Computed values

Compound & Case & Theory & Remark & Result \\
\hline
gas-phase reaction Si(CH3)3(OC(CF3)(CHC(CF3)(O))) → Si(CH3)3(OH) + CF3CCC(CF3)O & - & transition-state theory on r2SCAN-D4//PBE0-D3(BJ) with Lindemann falloff & the same calculation in ωB97M-V missed its lab check on main-group rates & log10 of the rate constant in s⁻¹ at 300 °C in 100 Pa of N$_2$ -14.4 \\
a-SiCN:H with 21 at.% H (modeled as Si$_{46}$N$_{32}$C$_{26}$H$_{28}$) & reaction Si-H + NH3 → Si-NH2 + H2 of one molecule with one Si-H bond, for a single site chosen for its low-energy transition state, bond length 1.49 Å, the Si under attack bound to 1 H and 3 N and the departing H to 1 Si & transition-state theory on r2SCAN+rVV10 & not checked against measurements; the glass is a bond-switching model; other bonds change too; this glass's gap and easiest reactions may be those of defects; the highest of 2 saddles; no tunnelling or back reaction & log10 of the first-order rate constant in s⁻¹ at 400 °C for a molecule adjacent to the bond 4.6; log₁₀ k$_{eff}$ (effective rate per bond in s⁻¹, equilibrium with 1 bar gas, 400 °C) 1.1; log10 of the first-order rate constant in s⁻¹ at 900 °C for a molecule adjacent to the bond 7.5; log₁₀ k$_{eff}$ (effective rate per bond in s⁻¹, equilibrium with 1 bar gas, 900 °C) 2.7 \\
the gas-phase reaction Al(N(CH3)2)2Cl → AlH(N(CH3)2)Cl + CH3NCH2 & - & transition-state theory on ωB97M(2)//PBE0-D3(BJ) with Lindemann falloff & the same calculation in ωB97M-V missed its lab check on main-group rates & log10 of the rate constant in s⁻¹ at 300 °C in 100 Pa of N$_2$ -3.1 \\
inward diffusion of O at the Al-terminated γ-TiAl(110) surface & indices of the four-atom cell, 1.5 O atoms/nm², from its most stable site on the surface to that up to 2.15 Å deep & rev-vdW-DF2 + harmonic transition-state theory & not checked against measurements & log₁₀ k (T = 200 °C, k in s⁻¹) -5.0; log₁₀ k (T = 300 °C, k in s⁻¹) -1.9; log₁₀ k (T = 400 °C, k in s⁻¹) 0.3 \\
the gas-phase reaction SiCl2(CH3)2 → SiCl(CH2)(CH3) + HCl & - & transition-state theory on PBE0-D3(BJ) with Lindemann falloff & the same calculation in ωB97M-V missed its lab check on main-group rates; the saddle lies below the separated products & log10 of the rate constant in s⁻¹ at 300 °C in 100 Pa of N$_2$ -14.6 \\
the gas-phase reaction cyclo[C(CH2CH3)(SiI3)CHCHCHCH] → cyclo[C(CHCH3)CHCHCHCH] + SiHI3 & - & transition-state theory on r2SCAN-D4//PBE0-D3(BJ) with Lindemann falloff & the same calculation in ωB97M-V missed its lab check on main-group rates & log10 of the rate constant in s⁻¹ at 300 °C in 100 Pa of N$_2$ -10.9 \\
the gas-phase reaction Al(CH3CH(CH2)CH3)2(acac) → Al(CH3CH(CH2)CH3)(acac)(CH3) + CH3CHCH2 & acac: acetylacetonate & transition-state theory on ωB97M(2)//PBE0-D3(BJ) with Lindemann falloff & the same calculation in ωB97M-V missed its lab check on main-group rates & log10 of the rate constant in s⁻¹ at 300 °C in 100 Pa of N$_2$ -9.3 \\
outward C diffusion step at the CoSi(100) surface terminated by Co and Si & 1.3 C nm⁻², initial state: lowest-energy site 2.15–4.3 Å deep, final state: lowest-energy site ≤ 2.15 Å deep & BEEF-vdW + harmonic transition-state theory on rescaled rev-vdW-DF2 geometries and vibrations & not checked against measurements & log₁₀ k (T = 200 °C, k in s⁻¹) 10.2; log₁₀ k (T = 300 °C, k in s⁻¹) 10.7; log₁₀ k (T = 400 °C, k in s⁻¹) 11.1 \\
outward diffusion of F at the Si-terminated TaSi2(10-12) surface & 1.0 F atoms/nm², from its most stable site up to 2.15 Å deep to that on the surface & r2SCAN+rVV10 + harmonic transition-state theory on rescaled rev-vdW-DF2 geometries and vibrations & not checked against measurements; a host atom moved far off its site & log₁₀ k (T = 200 °C, k in s⁻¹) 10.7; log₁₀ k (T = 300 °C, k in s⁻¹) 11.0; log₁₀ k (T = 400 °C, k in s⁻¹) 11.3 \\
gas-phase reaction Al(C2H5)2Cp → AlH(C2H5)Cp + C2H4 & - & transition-state theory on PBE0-D3(BJ) with Lindemann falloff & the same calculation in ωB97M-V missed its lab check on main-group rates & log10 of the rate constant in s⁻¹ at 300 °C in 100 Pa of N$_2$ -1.5 \\
FSG (SiOF) with 7 at.% F (modeled as Si$_{36}$F$_8$O$_{68}$) & reaction Si-O + H2 → Si-H + H-O of one molecule with one Si-O bond, at a typical Si–O–Si linkage of 142°, breaking bond 1.62 Å, target Si bonded to 4 O, leaving O to 2 Si & transition-state theory on r2SCAN+rVV10 & not checked against measurements; the glass is a bond-switching model; may be several orders of magnitude too high; no tunnelling or back reaction & log10 of the first-order rate constant in s⁻¹ at 25 °C for a molecule adjacent to the bond -37.8; log₁₀ k$_{eff}$ (effective rate per bond in s⁻¹, equilibrium with 1 bar gas, 25 °C) -38.8 \\
amorphous SiOCN (hydrogen content 11 at.%, cell composition Si$_{40}$O$_{40}$N$_{18}$C$_{10}$H$_{14}$) & reaction Si-N + H2 → Si-H + H-N of one molecule with one Si-N bond, for cleavage of one typical 1.73 Å bond between the Si under attack (bound to 2 O, 1 N, 1 C) and the departing N (bound to 3 Si, at 116° and 118° to that bond) & transition-state theory on r2SCAN+rVV10 & not checked against measurements; the glass is a bond-switching model; may be several orders of magnitude too high; the attacked bond doesn't fully break; no tunnelling or back reaction & log10 of the first-order rate constant in s⁻¹ at 25 °C for a molecule adjacent to the bond -37.9; log₁₀ k$_{eff}$ (effective rate per bond in s⁻¹, equilibrium with 1 bar gas, 25 °C) -39.4 \\
inward diffusion of O at the Al-terminated RuAl(100) surface & 1.4 O atoms/nm², from its most stable site on the surface to that up to 2.15 Å deep & RPBE + harmonic transition-state theory on rescaled rev-vdW-DF2 geometries and vibrations & not checked against measurements & log₁₀ k (T = 200 °C, k in s⁻¹) -32.5; log₁₀ k (T = 300 °C, k in s⁻¹) -24.7; log₁₀ k (T = 400 °C, k in s⁻¹) -19.2 \\
inward migration of B at the Si-terminated t-MoSi$_2$(112) surface & 1.2 B/nm², most stable site at depth ≤ 2.15 Å → most stable site at 2.15–4.3 Å depth & BEEF-vdW + harmonic transition-state theory on rescaled rev-vdW-DF2 geometries and vibrations & not checked against measurements; a lower route may have been missed & log₁₀ k (T = 200 °C, k in s⁻¹) -3.7; log₁₀ k (T = 300 °C, k in s⁻¹) -0.8; log₁₀ k (T = 400 °C, k in s⁻¹) 1.2 \\
inward diffusion of O at the Nb(110) surface & 1.6 O atoms/nm², from its most stable site up to 2.15 Å deep to that 2.15 to 4.3 Å deep & rev-vdW-DF2 + harmonic transition-state theory & - & log₁₀ k (T = 200 °C, k in s⁻¹) 3.2; log₁₀ k (T = 300 °C, k in s⁻¹) 4.9; log₁₀ k (T = 400 °C, k in s⁻¹) 6.1 \\
the gas-phase reaction Al(EtCp) → Al(CH3) + cyclo[C(CH2)CHCHCHCH] & - & transition-state theory on ωB97M(2)//PBE0-D3(BJ) with Lindemann falloff & the same calculation in ωB97M-V missed its lab check on main-group rates & log10 of the rate constant in s⁻¹ at 300 °C in 100 Pa of N$_2$ -11.9 \\
diffusion of subsurface N toward the Mo(110) surface & N_sub → N_ads at 1.8 atoms nm⁻², minimum-energy sites, subsurface site taken within the first 2.15 Å & rev-vdW-DF2 + harmonic transition-state theory & - & log₁₀ k (T = 200 °C, k in s⁻¹) 9.7; log₁₀ k (T = 300 °C, k in s⁻¹) 10.2; log₁₀ k (T = 400 °C, k in s⁻¹) 10.6 \\
outward diffusion of B at the Ru/Si-terminated CsCl-type RuSi(110) surface & 1.4 B atoms/nm², from its most stable site 2.15 to 4.3 Å deep to that up to 2.15 Å deep & RPBE + harmonic transition-state theory on rescaled rev-vdW-DF2 geometries and vibrations & not checked against measurements & log₁₀ k (T = 200 °C, k in s⁻¹) -10.3; log₁₀ k (T = 300 °C, k in s⁻¹) -6.2; log₁₀ k (T = 400 °C, k in s⁻¹) -3.3 \\
SrTiO$_3$ (amorphous) & reaction Ti-O + H2O → Ti-OH + H-O of one molecule with one Ti-O bond, Ti–O scission at a site chosen as representative, 1.78 Å bond, target Ti bound to 4 O, leaving-group O shared by 1 Ti and 3 Sr at 99°, 108° and 133° to the cleaved bond & transition-state theory on r2SCAN+rVV10 & not checked against measurements; a learned potential made the glass; other bonds change too; the search is unsure in glasses with a metal; includes the molecule's move from another atom, where it may react more easily; the attacked bond doesn't fully break; no tunnelling or back reaction & log10 of the first-order rate constant in s⁻¹ at 400 °C for a molecule adjacent to the bond 4.3; log10 of the first-order rate constant in s⁻¹ at 900 °C for a molecule adjacent to the bond 8.0 \\
gas-phase reaction Al(CH3)2F → Al(CH2)F + CH4 & - & transition-state theory on CCSD(T)//PBE0-D3(BJ) with Lindemann falloff & the same calculation in ωB97M-V missed its lab check on main-group rates & log10 of the rate constant in s⁻¹ at 300 °C in 100 Pa of N$_2$ -18.3 \\
inward diffusive transport of C at the mixed Ni–Si termination of NiSi(111) & axes b < a < c, 1.3 C atoms/nm², from its most stable site on the surface to that up to 2.15 Å deep & rev-vdW-DF2 + harmonic transition-state theory & not checked against measurements; the saddle leads to a state with a displaced host atom & log₁₀ k (T = 200 °C, k in s⁻¹) -3.9; log₁₀ k (T = 300 °C, k in s⁻¹) -0.9; log₁₀ k (T = 400 °C, k in s⁻¹) 1.2 \\
phosphosilicate glass with one P to eight Si (modelled as Si32P4O74) & reaction P=O + H2O → P(OH)-OH of one molecule with one P=O bond, at one 1.45 Å bond picked as typical, with the attacked P bonded to O at 1.45, O at 1.57, O at 1.57 and O at 1.58 Å, and the double bond's O to 1 P & transition-state theory on r2SCAN+rVV10 & not checked against measurements; the glass is a bond-switching model; may be several orders of magnitude too high; no tunnelling or back reaction & log10 of the first-order rate constant in s⁻¹ at 25 °C for a molecule adjacent to the bond -12.6; log₁₀ k$_{eff}$ (effective rate per bond in s⁻¹, equilibrium with 1 bar gas, 25 °C) -13.2 \\
near-surface diffusion of atomic H into the Pt(111) slab & the most weakly bound atom of an adsorbed layer of 14.8 H atoms/nm² (7 per cell), with the others left on the surface, from its most stable site on the surface to that up to 2.15 Å deep, no tunneling & BEEF-vdW + harmonic transition-state theory on rescaled rev-vdW-DF2 geometries and vibrations & not checked against measurements & log₁₀ k (T = 200 °C, k in s⁻¹) 4.0; log₁₀ k (T = 300 °C, k in s⁻¹) 5.5; log₁₀ k (T = 400 °C, k in s⁻¹) 6.7 \\
hydrogenated amorphous silicon carbide (SiC:H) with 42% H (modelled as Si40C44H60) & reaction Si-C + H2O → Si-OH + H-C of one molecule with one Si-C bond, at one 1.9 Å bond picked as typical, with the attacked Si bonded to 4 C, and the leaving C to 2 H and 2 Si at angles of 106°, 108° and 109° to the bond & transition-state theory on r2SCAN+rVV10 & not checked against measurements; the glass is a bond-switching model; may be several orders of magnitude too high; no tunnelling or back reaction & log10 of the first-order rate constant in s⁻¹ at 25 °C for a molecule adjacent to the bond -37.4; log₁₀ k$_{eff}$ (effective rate per bond in s⁻¹, equilibrium with 1 bar gas, 25 °C) -40.9 \\